DFT results

Task: estimate the r2SCAN result for Sc3In3Ga2N8 [P2/m] (-1.2% biaxial strain in the (010) plane).
Answer: total (electronic + ionic) dielectric constant 55

Task: estimate the r2SCAN result for Cs2PdSe2 [Immm].
Answer: total (electronic + ionic) dielectric constant 9

Task: estimate the r2SCAN result for GaPOS3 [P1].
Answer: total (electronic + ionic) dielectric constant 7

Q: What does r2SCAN give for SrPdH6 [R-3m] (with the lattice vectors of SrNiH6)?
A: The total (electronic + ionic) dielectric constant is 11.

Q: What does PBEsol give for NaLi2BiCl6 [R3]?
A: The total (electronic + ionic) dielectric constant is 10.

Q: What does LDA give for Cs2CdCl2Br2 [I4/mmm]?
A: The total (electronic + ionic) dielectric constant is 7.

Q: What does SOGGA give for KNaZn2Sb2 [P-3m1] (remark: doubtful)?
A: The total (electronic + ionic) dielectric constant is 19.

Q: What does PBEsol give for BaCaIn2Al2Te8 [P422] (-3% equibiaxial strain in (001), other strain components zero) (remark: doubtful)?
A: The total (electronic + ionic) dielectric constant is 14.

Q: What does PBEsol give for MgIn2ZnF6 [Fm-3m]?
A: The total (electronic + ionic) dielectric constant is 78.

Task: estimate the PBEsol result for Cd2SnSiN4 [I-4] (remark: doubtful).
Answer: total (electronic + ionic) dielectric constant 13

Q: What does PBEsol give for K2LiSb [R3m] (remark: doubtful)?
A: The total (electronic + ionic) dielectric constant is 12.

Task: estimate the r2SCAN+D3(BJ) result for C2Br4S2 [P21/c].
Answer: total (electronic + ionic) dielectric constant 4

Q: What does r2SCAN give for NaAg3HfS4 [P-43m]?
A: The total (electronic + ionic) dielectric constant is 7.

Q: What does PBEsol give for PbSbO2F [P21/m]?
A: The total (electronic + ionic) dielectric constant is 23.

Task: estimate the PBEsol result for CuAlSeTe [Cc] (remark: doubtful).
Answer: total (electronic + ionic) dielectric constant 11

Task: estimate the PBEsol result for ZnAl2SiN4 [I-42m].
Answer: total (electronic + ionic) dielectric constant 9

Q: What does r2SCAN give for Sr4PbTe3Se2 [Cm]?
A: The total (electronic + ionic) dielectric constant is 25.

Task: estimate the PBEsol result for BaCa3Se4 [Cmmm].
Answer: total (electronic + ionic) dielectric constant 14

Task: estimate the PBEsol result for KTlS [P3m1].
Answer: total (electronic + ionic) dielectric constant 10

Task: estimate the r2SCAN result for FrRbK2OI2 [I4mm].
Answer: total (electronic + ionic) dielectric constant 7

Q: What does PBEsol give for MgMoN2 [P63/mmc] (+2% uniaxial strain along [0001])?
A: The total (electronic + ionic) dielectric constant is 16.

Q: What does r2SCAN give for Ba2ZnF6 [P-3m1] (under uniaxial strain of -0.75% in the [0001] direction)?
A: The total (electronic + ionic) dielectric constant is 13.

Q: What does PBEsol give for half-Heusler TaIrSn?
A: The total (electronic + ionic) dielectric constant is 27.

Q: What does r2SCAN give for SrCaMgN6C6O6 [R3]?
A: The total (electronic + ionic) dielectric constant is 10.

Task: estimate the PBEsol result for Na2MgZrSe4 [P2/m] (+0.5% biaxial strain parallel to (010)) (remark: doubtful).
Answer: total (electronic + ionic) dielectric constant 42

Task: estimate the PBEsol result for Cd2SbI [I-42d] (remark: doubtful).
Answer: total (electronic + ionic) dielectric constant 13

Q: What does r2SCAN give for N2H8AtCl [F-43m] (at 3 GPa)?
A: The total (electronic + ionic) dielectric constant is 7.

Task: estimate the r2SCAN result for Na2Ag2ThS4 [C2/m].
Answer: total (electronic + ionic) dielectric constant 16

Task: estimate the r2SCAN result for MgCdSe2 [P-4m2] (+1.5% equibiaxial strain in (100), other strain components zero).
Answer: total (electronic + ionic) dielectric constant 8

Q: What does PBEsol give for KMg4Sb3 [P4/mmm] (remark: doubtful)?
A: The total (electronic + ionic) dielectric constant is 19.

Task: estimate the PBEsol result for BeZn3S4 [P3m1].
Answer: total (electronic + ionic) dielectric constant 9

Q: What does r2SCAN+D3(BJ) give for Al2SnTe [I-42d]?
A: The total (electronic + ionic) dielectric constant is 13.